Calculations on Sc3Bi in I4/mmm with DFT (r2SCAN) yield a computed band gap with spin-orbit coupling of 0.00 eV.
With DFT (r2SCAN), we obtain for La₄PtAg₃ in Pmm2 a computed band gap with spin-orbit coupling of 0.00 eV.
With hybrid DFT (HSE06), we obtain for YAgSn in P6₃mc a computed band gap with spin-orbit coupling of 0.00 eV.
Calculations on ThZr₂Sn in Cmcm with DFT (r2SCAN) yield a computed band gap with spin-orbit coupling of 0.00 eV.
With DFT (r2SCAN), we obtain for Ta₃Fe₇NiPt in P3m1 a computed band gap with spin-orbit coupling of 0.00 eV.
Calculations on Ta₃B₄ in Immm with DFT (r2SCAN) yield a computed band gap with spin-orbit coupling of 0.00 eV.
With hybrid DFT (HSE06), we obtain for La5PTe5 in C2/m a computed band gap with spin-orbit coupling of 0.00 eV.
With DFT (r2SCAN), we obtain for Ti₂PdPtCu₂Al₂ in P4̄m2 a computed band gap with spin-orbit coupling of 0.00 eV.
Calculations on Sr6Bi2NS in Fm-3m with r2SCAN+rVV10 yield a computed band gap with spin-orbit coupling of 0.00 eV.
With hybrid DFT (HSE06), we obtain for BaCuTe2 in P4/nmm a computed band gap with spin-orbit coupling of 0.00 eV.
With DFT (r2SCAN), we obtain for Co₃IrPt₄ in Pmma a computed band gap with spin-orbit coupling of 0.00 eV.
Calculations on Y₃InTe₂ in Immm with hybrid DFT (HSE06) yield a computed band gap with spin-orbit coupling of 0.00 eV.